DFT results

Calculations on YP3O9 (space group C2221) (at 300 K) with r2SCAN meta-GGA yield a lattice thermal conductivity within one 100 nm grain (a) of 1.5 W/(m K), a lattice thermal conductivity within one 100 nm grain (b) of 2.0 W/(m K) and a lattice thermal conductivity within one 100 nm grain (c) of 1.5 W/(m K). With r2SCAN meta-GGA, we obtain for AgSc(SeO4)2 (space group C2/m) (at 300 K) a lattice thermal conductivity within one 100 nm grain (b) of 1.8 W/(m K) and a lattice thermal conductivity within one 100 nm grain (c) of 0.84 W/(m K).